| formula | symmetry | theory | hyperbolic window width [eV] | average interband ε₂ between 800 and 2500 nm |
|---|---|---|---|---|
| ScMnAl₅ | P4/mmm | r2SCAN | 0.00 | 41 |
| Sc₅RhPd₂ | Pbam | r2SCAN | 0.00 | 37 |
| SrCaPtAl | R3m | r²SCAN+rVV10 | 0.00 | 21 |
| BaPdAg₂In₄ | R3̄m | r2SCAN | 0.00 | 28 |
| CoSn₄ | Fdd2 | r2SCAN | 0.00 | 48 |
| Ba₃In₃Sn₈ | Immm | r2SCAN | 0.00 | 48 |
| Ca₃Ir₂Zn₃ | Cmcm | r2SCAN | 0.00 | 33 |
| La₂AgGa₇ | P4mm | r2SCAN | 0.00 | 50 |
| Sc4Mg3Ru | P4/mmm | r2SCAN | 0.00 | 35 |
| Mg3Ga8 | Immm | r2SCAN | 0.00 | 35 |
| SrCu₆Ge₂ | P4/mmm | r2SCAN | 0.00 | 34 |
| Sr₃Pd₂Cu₃ | Cmcm | r2SCAN | 0.00 | 26 |
| La₂Cu₂Ga₃ | Cmcm | r2SCAN | 0.00 | 34 |
| Pd2IrTe6 | C2/m | r²SCAN+rVV10 | 0.00 | 27 |
| Au₃Sn₂Sb₂ | C2/m | r²SCAN+rVV10 | 0.00 | 48 |
| Ti6RuTe2 | P-62m | r2SCAN | 0.00 | 41 |
| CrNiRh₂ | P4/mmm | r2SCAN | 0.00 | 44 |
| Zn | C2/m | r2SCAN | 0.00 | 22 |
| HgSn2Bi2 | C2/m | r²SCAN+rVV10 | 0.00 | 63 |
| LaIr₂Zn₅ | Immm | r2SCAN | 0.00 | 50 |
| RhPd₂Ag | R3̄m | r2SCAN | 0.00 | 50 |
| Li4Pd3 | I4/mmm | r2SCAN | 0.00 | 14 |
| LaMg₆Cu₂ | P4/mmm | r2SCAN | 0.00 | 40 |
| CaCu₆Ga₆ | Immm | r2SCAN | 0.00 | 50 |